First-principles data

compound & symmetry & system & method & remark & result & measured \\
\hline
ordered AlP$_{0.4}$As$_{0.6}$ & R3m, #160 & O$_\text{i}^{0}$, 40-atom cell & HSE06@PBE & - & calculated largest energy gap near the Fermi level 1.941 eV; calculated occupied-unoccupied gap 1.941 eV & - \\
Ga$_{2}$Al$_{2}$P$_{3}$Cl$_{3}$ & C2, #5 & - & PET-OMat-S (machine-learned potential) & without LO-TO splitting & highest phonon wavenumber at q = 0 (without LO–TO splitting) 422 cm⁻¹ & - \\
InS & C2/m, #12 & 2D sheet, 3 layers & HSE06@PBE & - & calculated band gap E$_{g}$ 2.56 eV & bulk InS (orthorhombic, Pnnm): band gap = 1.9 eV \\
rock-salt AlAs & Fm-3m & (001) surface, 13.1 Å film & optB88-vdW & - & work function φ 4.79 eV & - \\
(001)-oriented rock-salt RbBr surface & - & 10.2 Å film & DFT-PBEsol & - & ionization potential 5.85 eV & - \\
In$_{5}$GaN$_{6}$ & Pmm2, #25 & S$_\text{N}$ (site 2 of 4), 1 in 12 & SevenNet-0 (machine-learned potential) & - & substitution energy -0.42 eV & - \\
YTeF & P4/nmm, #129 & - & PET-MAD-S 1.6 (machine-learned potential) & - & average volume per atom 20.8 Å^3/atom & - \\
ordered GaTe$_{0.5}$Se$_{0.5}$ & R3m, #160 & 2D sheet, 2 layers & HSE06@PBE & doubtful & conduction band minimum below the vacuum level 3.60 eV & - \\
ordered Sn$_{1.5}$Ge$_{1.5}$N$_{4}$ & R$\bar{3}$m, #166 & N$_\text{i}^{0}$, 28-atom cell & DFT-PBE & doubtful: the moment doesn't fit the electron count, so bands are partly filled on this k-mesh & total magnetic moment per cell 0.716 Bohr magnetons; largest local spin magnetic moment μ$_{spin}$ 0.165 Bohr magnetons & - \\
(11$\bar{2}$0)-oriented SiTiN$_{2}$ surface & R$\bar{3}$m, #166 & 4.2 Å film & DFT-PBE & - & surface energy per unit area 2.36 J/m^2 & - \\
(10$\bar{1}$0)-oriented hexagonal ZnSe surface & - & 3.5 Å film & PBEsol+D3(BJ) & - & calculated lowest direct band-gap energy E$_{dir}$ 2.506 eV & bulk ZnSe (wurtzite, P63mc): band gap = 2.8 eV (300 K, direct) \\
FeAs$_{4}$ & C2/c, #15 & - & SevenNet-0 (machine-learned potential) & - & ΔH$_{f}$ -0.17 eV atom⁻¹ & - \\